First-principles data

Pb₃CdSnS₅ [R3m]
functional: r²SCAN
remark: without LO-TO splitting
highest-frequency Γ mode without LO–TO splitting: 247 1/cm

Pt₃Al [Fm-3m], same cell size and shape as Cu₃Al
functional: HSE
remark: without LO-TO splitting
highest-frequency Γ mode without LO–TO splitting: 328 1/cm

Au₅Cu₃ [P4/mmm]
functional: GGA-PBEsol
remark: without LO-TO splitting
highest-frequency Γ mode without LO–TO splitting: 202 1/cm

ordered Cs₀.₅KRb₀.₅AuP [Pm], ε_biax = -2% in the (001) plane
functional: GGA-PBEsol
remark: without LO-TO splitting
highest-frequency Γ mode without LO–TO splitting: 316 1/cm